DFT results

tetragonal Cs2Ag2TiS4 (P42/mcm, #132), T/K = 300 | r2SCAN+rVV10 | phonon frequency below which 50% of the heat is carried 29 1/cm | phonon frequency below which 90% of the heat is carried 76 1/cm
tetragonal TaMoN (P4/nmm, #129) | r2SCAN | Δa/a0 in percent at a ΔV/V0 of 1% 0.30 | % change in c per 1% change in cell volume 0.39